First-principles data

We ran r²SCAN on a (10-14)-oriented surface of ordered Ga0.5Al0.5PO4 [P3121, no. 152] and found that its ionization energy is 8.1 eV. We ran r²SCAN on Pr2Fe3CoGe4 [P-4m2, no. 115] and found that its lowest plasma frequency of any direction is 1.84 eV, its highest plasma frequency of any direction is 2.16 eV, its plasma frequency along a is 1.84 eV, its plasma frequency along b is 1.84 eV, its plasma frequency along c is 2.16 eV and its root-mean-square Fermi velocity is 2.52 10⁵ m/s. When Ti3Zn2N [P4132, no. 213] is calculated with PBEsol, the density is 6.20 g/cm³, the energy above competing phases is 53 meV/atom and the states at Fermi level is 1.00 per eV per atom. When Cs2SiO2S [C2/m, no. 12] is calculated with derived from AFQMC on cohesion (with the RPA's size correction), the correlation contribution to the cohesive energy is 1.63 eV per atom. We ran a learned potential, harmonic, on a structure that the potential relaxed and DFT didn't on MgSiF6 (magnesium silicofluoride) [R-3, no. 148] and found that its lowest optical phonon at Γ (negative if imaginary) by a learned potential is 104 cm⁻¹, its highest phonon at Γ without the LO shift by a learned potential is 752 cm⁻¹, its lowest phonon among the waves that double the cell (negative if imaginary) by a learned potential is 99 cm⁻¹, its most imaginary phonon (negative, or 0 if there is none) by a learned potential is 0 cm⁻¹, its top of the phonon spectrum by a learned potential is 887 cm⁻¹ and its mean phonon frequency by a learned potential is 401 cm⁻¹. We ran HSE06 on ordered CdTe0.25Se0.75 [Pmm2, no. 25] and found that its calculated least direct gap is 1.28 eV and its calculated band gap with spin-orbit coupling is 1.14 eV. When In3Te [R-3m, no. 166] is calculated with r2SCAN+rVV10, the net moment is 0.0 μB/atom. We ran r²SCAN on the (150) surface of FeSiB [Cmcm] and found that its work function is 4.7 eV.